According to HSE06 hybrid DFT, BiVCl6 (space group R-3) (+1% uniaxial strain along [0001]) has a magnetic moment of 0.2 μB/atom.
At the GGA-PBEsol level, the hafnium gallium silicide Hf6GaSi (space group P-6m2, no. 187) shows a density of states within about 0.2 eV of the Fermi energy of 0.561 states/eV per atom.